Computed values

At the PET-OMat-S (machine-learned potential) level, Mo2NiCuAl4 (space group Amm2, orthorhombic) shows a lowest zone-center optical phonon frequency (negative if imaginary) of 64.36 cm⁻¹.

According to r2SCAN-L, Zr4N3 (space group Cmmm, orthorhombic) has a V/N of 13.9 Å³ per atom.

According to DFT-r2SCAN, Nb3Si2 (space group P4/mbm) (at 10 GPa) (remark: doubtful: the average over energy may be far from the value at the Fermi level itself, and can even change the other way) has a density of states within about 0.2 eV of the Fermi energy of 0.628 states/eV per atom.

At the DFT-PBEsol level, Mg3NbIr4 (space group Cmmm, orthorhombic) shows a density of states within about 0.4 eV of the Fermi energy of 0.289 states/eV per atom and an energy relative to the ordered P4/mmm structure of 9.874 meV per atom.

At the DFT-r2SCAN level, SrAg6As2 (space group P4/mmm) shows an a-axis lattice constant of 4.244 Å, a c lattice constant of 10.03 Å, a theoretical density of 8.133 g/cm³, an average nearest-neighbor distance ⟨dNN⟩ of 2.811 Å, a smallest first-neighbour distance of arsenic of 2.701 Å and a first-shell As bond distance (max.) of 2.734 Å.

At the LDA (VWN) level, Cr3Au (space group Pm-3n, cubic) (using the V3Au cell parameters) shows a density of states within about 0.2 eV of the Fermi energy of 1.347 states/eV per atom and a max. atomic spin moment ms of 0.000 Bohr magnetons.

At the HSE06+D3 level, C8H10N2O6 (space group P1, triclinic) (external pressure of 1.5 GPa) shows a calculated bandgap energy of 4.34 eV.

At the MACE-MPA-0 (machine-learned potential) level, AlGaSb2O8 (space group Cm, monoclinic) shows a lowest zone-center optical phonon frequency (negative if imaginary) of 111.8 cm⁻¹.

At the BEEF-vdW level, BiSbOS2 (space group P4/nmm, tetragonal) (remark: without LO-TO splitting) shows a highest Γ-point phonon frequency of 462 cm⁻¹.

According to AM05, W2MoAl7Co (space group Cm) has a density of states within about 0.4 eV of the Fermi energy of 0.579 states/eV per atom.

At the DD-r2SCANH level, C24H10F24N10Rh2 (space group P-1, triclinic) shows a calculated lowest direct band-gap energy E_dir of 6.893 eV.

According to DFT-r2SCAN, Ti2SiN (space group R-3m, rhombohedral) has a density of states within about 0.2 eV of the Fermi energy of 0.645 states/eV per atom and an average Fermi velocity of 4.246 10⁵ m/s.

At the DFT-r2SCAN level, MgMoN2 (space group R-3m, rhombohedral) shows an enthalpy of formation of -0.80 eV/atom.

At the PET-OMat-S (machine-learned potential) level, Ti5Mn4Co (space group P4/mmm) shows a V/N of 13.2 Å³ per atom.

According to vdW-DF3-opt2, TiMo3 (space group Fm-3m, cubic) has a V/N of 15.5 Å³ per atom.

According to DFT-r2SCAN, CdHgSTe (space group P3m1) (+1% biaxial strain in the (11-20) plane) has an ε⊥ (normal to the (11-20) plane) of -1.065 %.

According to DFT-PBEsol, Co2Pd2Mn (space group I4mm) has a lowest zone-center optical phonon frequency (negative if imaginary) of 101.2 cm⁻¹.

At the DFT-HSE06 level, Mo3Ru4Co (space group Cmm2) shows a calculated bandgap energy of 0.00 eV.

At the revM06 level, Cs4CdZnGe2 (space group C2/m, monoclinic) shows a calculated bandgap energy of 1.91 eV.

At the MN15-L level, RbHfBr3 (space group P6_3/mmc, hexagonal) shows a density of states within about 0.2 eV of the Fermi energy of 0.450 states/eV per atom.

At the DFT-r2SCAN level, Cd5Hg2Te7 (space group R3m, rhombohedral) (+1.5% isotropic strain within the (0001) plane) shows a calculated lowest direct band-gap energy E_dir of 0.344 eV.

According to DFT-PBEsol, Fe7Al (space group Fm-3m, cubic) (using the Ni7Al cell parameters) (remark: doubtful) has a density of states within about 0.2 eV of the Fermi energy of 1.282 states/eV per atom, an electron spin polarization in an energy window around EF of -4.71 % and a max. atomic spin moment ms of 2.045 Bohr magnetons.

According to DD-r2SCANH, InAlO3 (space group R3c, rhombohedral) (-0.5% isotropic strain within the (0001) plane) has a calculated bandgap energy of 5.44 eV.

According to SOGGA, KV2Br6 (space group P-31m, trigonal) (without spin polarization) has a calculated bandgap energy of 0.00 eV.